Computed values

Crystal	System	Theory	Result
gas-phase ligand exchange Sc(Me-amd)Cp2 + SiH3N(CH3)2 → Sc(N(CH3)2)Cp2 + SiH3N(C(CH3)(NCH3))(CH3)	Me-amd: N,N'-dimethylacetamidinate	ωB97X-D3(BJ)	transition-state entropy at 298 K and 1 bar (relative to the separated reactants, singlet path, step 1 of 2) -255.6 J/(mol K); zero-point contribution to the transition-state enthalpy (relative to the separated reactants, singlet path, step 1 of 2) 17.0 kJ/mol
gas-phase formation of WH2(O)2 and AlH2Cl from WH(O)2Cl and AlH3 via ligand exchange	-	ωB97X-D3(BJ)	transition-state entropy at 298 K and 1 bar (relative to the separated reactants, singlet path, step 2 of 2) -150.5 J/(mol K); zero-point contribution to the transition-state enthalpy (relative to the separated reactants, singlet path, step 2 of 2) 12.8 kJ/mol